CsTlF3 (#225) | DFT-PBEsol | cell volume per atom 21 Å³ per atom